Simulation summary

[VO(C₂H₃O₂)(H₂O)₄]+ (solvent: water), octahedral, doublet, ligand bound by 1 carboxyl O; ligand, in any protonation state: acetate by B3LYP-D4/C-PCM with 12 explicit outer waters -> average V–O bond distance for coordinated carboxy groups 2.002 Å, mean bond length ⟨V–O_oxo⟩ 1.592 Å, mean bond length ⟨V–Ow⟩ 2.091 Å, no. of H-bonds donated to outer H₂O 7, number of hydrogen bonds accepted from outer-sphere water molecules 3